BEEF-vdW on rev-vdW-DF2 geometries predicts that an ordered monolayer of the alkyne C6H10 (R-C≡CH → RCC* + ½ H2, R = butyl) on (0001) face of bare cobalt (1-molecule cell, 4.76 molecules/nm²) (remark: not checked against measurements) has a SAM formation energy per molecule vs the unfunctionalized surface and gas-phase precursor (negative if exothermic) of -1.54 eV and a work function Φ of the uncoated substrate of 5.13 eV.
rev-vdW-DF2//r²SCAN+rVV10 predicts that the reaction O-MoCl4* + BEt3 → O-MoEtCl3* + BEt2Cl (ligand swap with a co-reactant; following O-H* + MoCl5 → O-MoCl4* + HCl; the grafted Mo is bonded to one O of the surface) on hydroxylated α-cristobalite SiO$_2$(101) with 4.9 single silanols per nm² (1.63 nm² surface cell) (remark: not checked against measurements) has a binding energy before reaction (negative if bound) of -0.36 eV, an energy of the separated products relative to the separated reactants of -0.05 eV, a reaction energy from separated reactants to adsorbed products, before desorption of -0.20 eV and a desorption energy of the gaseous product of 0.15 eV.